Calculated properties

We ran B3LYP-D4/C-PCM with 12 explicit outer waters on Co(H3SiO4)2(H2O)4⁺ (aq) (octahedral, singlet, ligand bound by 2 O, protonated at O ×6; ligand, in any protonation state: silicate) and found that its average Co–O bond distance to the ligand is 1.869 angstrom, its average cobalt–water bond length is 1.958 angstrom, its number of H-bonds donated by the solute to the outer waters is 11 and its number of solute–outer water hydrogen bonds with the solute as acceptor is 7.